DFT (LDA) predicts that HfCuSiAs (P4/nmm, no. 129) has a formation energy of -0.62 eV/atom.
DFT (r2SCAN) predicts that TiNbCd₈ (P4/m, no. 83) (keeping the TiNbAu₈ lattice) has a net magnetic moment of 0.36 μB/atom.
hybrid DFT (HSE06) predicts that La2Zr2O7 (C2/m) (-1.5% biaxial strain in the (001) plane) has a theoretical band gap of 5.75 eV.
SG4 gives Ca₂Ni₂O₅ (P4/mmm, no. 123) (ε_biax = +2.4% in the (110) plane) a volume of 11.4 Å³/atom.
DFT (LDA) gives Sc₂Pd₃Ag (P4mm, no. 99) (ε_biax = +2% in the (001) plane) a density of states within about 0.2 eV of the Fermi level of 0.594 states/eV per atom.
SevenNet-l3i5 (machine-learned potential) predicts that RhPdP (P4/nmm, no. 129) has a shear modulus (Hill average) of 32.18 GPa, a Young's modulus (Hill average) of 91.32 GPa, an elastic constant C11 of 223.0 GPa, an elastic constant C12 of 148.5 GPa, an elastic constant C13 of 165.0 GPa and an elastic constant C33 of 325.5 GPa.
DFT (r2SCAN) predicts that Ca₂Sc₃Se₆ (C2/m, no. 12) has a density of 4.262 g/cm³, a mean distance to the nearest neighbour of 2.766 Å, a lattice constant a of 6.786 Å, a lattice constant b of 11.75 Å, a lattice constant c of 7.101 Å and a β of the conventional cell of 108.6 °.
HSE03 gives RuTi₂O₆ (P312, no. 149) a largest spin moment on one atom of 1.440 μB.
DFT (r2SCAN) gives V₄MnMo₃ (P4/mmm, no. 123) (33% unlike-species pairs, P4/mmm ordering) a density of 8.262 g/cm³ and a mean distance to the nearest neighbour of 2.590 Å.
HSE06+D3(BJ) predicts that C₁₈H₈N₄O₂ (P2₁/c, no. 14) (under 1 GPa pressure) (remark: without LO-TO splitting) has a highest zone-center phonon frequency of 3252 cm-1.
PBEsol+DMFT predicts that MoCrSb4 (Cm) (+1.2% biaxial strain in the (001) plane) has a largest lasting moment of a d shell in the paramagnet of 2.695 μB and a largest instantaneous moment of a d shell of 3.174 μB.
MS2 gives Li₄CuBr₅ (R3m, no. 160) a theoretical band gap of 1.86 eV.
DFT (r2SCAN) predicts that YPt₂B₂ (Fddd, no. 70) has a density of 10.96 g/cm³, a mean distance to the nearest neighbour of 2.221 Å, a lattice constant a of 6.643 Å, a lattice constant b of 9.385 Å, a lattice constant c of 9.735 Å and a mean distance from the Pt site to its 4 nearest neighbours of 2.136 Å.
DFT (r2SCAN) predicts that ZnAl₂SnN₄ (Pm, no. 6) has a hole mass (harmonic mean over directions) of 0.609 m_e.
RPA@PBEsol predicts that ZrSe (P63/mmc) (remark: doubtful: it includes the strain energy of another functional's geometry) has a formation energy of -1.48 eV/atom.
M06-HF predicts that Li₆TaBiO₈ (Fmm2, no. 42) (uniaxial strain ε = -3% along [010]) has a theoretical band gap of 10.16 eV.